Task: estimate the DFT-r2SCAN result for Y₃AgAu₂ (space group No. 123).
Answer: nearest neighbours (Y–Au) 3.08 Å and nearest neighbours (Y–Ag) 3.14 Å

Q: What does r²SCAN+U give for Rb3UO4 (space group Cmmm)?
A: The nearest neighbours (U–O) is 1.99 Å and the nearest neighbours (Rb–O) is 2.78 Å.